First-principles data

r²SCAN predicts that MnP-type NiSi with As substituted on Si sites at the (111) twin boundary (replacing Si at the most compressed boundary site, coverage of one solute atom per 1.14 nm²) (remark: not checked against measurements) has a segregation energy relative to a substitutional site in bulk NiSi (negative = favorable segregation) of -0.02 eV.